First-principles data

| Formula | System | Theory | Remark | Result |
|---|---|---|---|---|
| amorphous Al₂O₃ bearing 7.2 OH groups per square nanometer | surface Al atom (bonded to 4 O, and to O of the adsorbate; 1.7 Å below the adsorbate-free surface's top heavy atom) beside reacted HCOOH (split into CHO2 (on Al) and H (on O)), adsorbed at an areal density of 0.90/nm² | PBEsol ΔSCF on r2SCAN+rVV10 geometries | one small patch, and a learned potential made the glass; the surface is metastable, as it has a lower form; other products may be lower | core-level Al 2p3/2 binding-energy shift (relative to the substrate's own line) 0.56 eV |
| clean (110) surface of RuAl | surface Al atom (bonded to 6 Ru and 3 Al, and to Ti of the adsorbate; 0.2 Å below the adsorbate-free surface's top heavy atom; one of 2 alike) beside intact adsorbed TiI4, adsorbed at an areal density of 1.00/nm² | RPBE ΔSCF on r2SCAN+rVV10 geometries | its lab check passed, but had no case like this; partly dissociated, with a bond stretched by over 18%; at best metastable, as a reacted form is lower | core-level Al 2p3/2 binding-energy shift (relative to the substrate's own line) -0.07 eV |
| (10-10)-oriented AlN whose outermost Al atoms each carry one NH₂ and whose outermost N atoms each carry one H | Al atom (in C2H5Al; bonded to C, and to 3 N of the surface) of the adsorbed product of the step N-H* + N-AlEt2* → (N)2AlEt* + C2H6 (earlier: AlEt3 monomer binds at N-H and loses Et as C2H6), adsorbed at an areal density of 1.08/nm² | r2SCAN ΔSCF on r2SCAN+rVV10 geometries | not checked against measurements; the product may have lower forms | core-level Al 2p3/2 binding-energy shift (relative to Al bonded to 3 C in gaseous AlEt3) -1.43 eV; initial-state part of the Al 2p3/2 shift (relative to Al bonded to 3 C in gaseous AlEt3) -0.13 eV; final-state (screening) part of the Al 2p3/2 shift (relative to Al bonded to 3 C in gaseous AlEt3) -1.30 eV |
| clean (110) surface of NiAl | surface Al atom (bonded to 6 Ni and 4 Al, and to Zn of the adsorbate; level with the adsorbate-free surface's top heavy atom; one of 2 alike) beside intact adsorbed ZnMe2, adsorbed at an areal density of 1.08/nm² | RPBE ΔSCF on r2SCAN+rVV10 geometries | its lab check passed, but had no case like this; at best metastable, as a reacted form is lower | core-level Al 2p3/2 binding-energy shift (relative to the substrate's own line) -0.01 eV |